When a shorted capacitor of polar (Pca21) Hf0.5Zr0.5O2 (001) between W(110) electrodes (8 cation planes thick, ordered alloy, bcc W strained to fit the film, abrupt single-domain model, polarization counted from cubic fluorite, with Mg in place of all the outermost cations and 1 O removed for each outermost cation at its top interface, polarized toward the top interface, at the interface that the polarization points away from) is calculated with r2SCAN+rVV10 (remark: not checked against measurements; the film became distorted at an interface), the areal density of contacts from the film's Hf to the electrode's W is 15.1 per nm², the shortest length of contacts from the film's Hf to the electrode's W is 2.95 Å and the mean length of contacts from the film's Hf to the electrode's W is 3.52 Å.